Calculated properties

When MgZn4S3Se2 in R3m is calculated with HSE06, the electron effective mass is 0.18 m_e.